DFT (PBEsol) run on tetragonal LaMo2Si2C (P4/mmm, #123), N substitutional on C (N_C), 25% N finished: density of states within about 0.4 eV of the Fermi level = 0.525 states/eV per atom
r2SCAN meta-GGA run on Pd3Ni4Ge4 (Imm2), Si substituting for Ge (9-fold site), 1 in 12 finished: density of states within about 0.4 eV of the Fermi level = 0.398 states/eV per atom
TPSS run on trigonal BaCaZn2Ga2 (P-3m1, #164) finished: density of states within about 0.4 eV of the Fermi level = 0.532 states/eV per atom
r2SCAN meta-GGA run on tetragonal VPd6Sb (P4/mmm, #123), neutral Sb-on-vanadium antisite defect (Sb_V), 32-atom cell (remark: doubtful) finished: density of states within about 0.4 eV of the Fermi level = 0.564 states/eV per atom
HISS run on tetragonal Ti12AgZn3 (P4/mmm, #123), Ga substitutional on Zn (Ga_Zn) (site 1 of 2), 1 in 6 finished: density of states within about 0.4 eV of the Fermi level = 0.810 states/eV per atom
DFT (PBEsol) run on rhombohedral SrIr2Zn (R-3m, #166) finished: density of states within about 0.4 eV of the Fermi level = 0.701 states/eV per atom
SG4 run on hexagonal ScZn2 (P6_3/mmc, #194) finished: density of states within about 0.4 eV of the Fermi level = 0.843 states/eV per atom
HSE12s+SOC run on LaInO (P4/nmm) finished: density of states within about 0.4 eV of the Fermi level = 0.375 states/eV per atom
DFT (PBEsol) run on orthorhombic HfWSi (Pnma, #62), Ru substitutional on Hf (Ru_Hf), 1 in 8 finished: density of states within about 0.4 eV of the Fermi level = 0.439 states/eV per atom
WC run on trigonal PtNiAl3 (P3m1, #156) finished: density of states within about 0.4 eV of the Fermi level = 0.238 states/eV per atom
HSE06 hybrid DFT run on trigonal Ta2WMo5N8 (P3m1, #156), Bi substitutional on Mo (Bi_Mo) (site 2 of 5), 20% Bi finished: density of states within about 0.4 eV of the Fermi level = 0.319 states/eV per atom
TPSS run on Zr3PdPtNiAl3 (P-6) finished: density of states within about 0.4 eV of the Fermi level = 0.512 states/eV per atom
r2SCAN meta-GGA run on hexagonal CoPt2 (P-62m, #189), Ni substitutional on Pt (Ni_Pt) (12-fold site), 1 in 18 finished: density of states within about 0.4 eV of the Fermi level = 0.830 states/eV per atom, spin polarisation near the Fermi level = -61.71 %, net spin moment of the cell = 26.58 μB, largest spin moment on one atom = 2.302 μB
optB88-vdW run on tetragonal SrAuF4 (I4/mcm, #140) finished: density of states within about 0.4 eV of the Fermi level = 0.444 states/eV per atom
DFT (PBEsol) run on hexagonal SrAg3Al2 (P6/mmm, #191) finished: density of states within about 0.4 eV of the Fermi level = 0.450 states/eV per atom
r2SCAN meta-GGA run on tetragonal Ti8Sn (I4/mmm, #139) finished: density of states within about 0.4 eV of the Fermi level = 1.192 states/eV per atom